| formula | method | interfacial energy [J/m²] |
|---|---|---|
| BAs(001) with a Rh<sub>2</sub>Si overlayer | r²SCAN | 0.98 |
| Si(111) with a Ta<sub>5</sub>Si<sub>3</sub> overlayer, with P segregation | r²SCAN | 1.20 |
| H-terminated diamond(001) with a Ru<sub>2</sub>B<sub>3</sub> overlayer | r²SCAN | 2.92 |
| LaCu2 on ZnO(0001) | r²SCAN | -3.65 |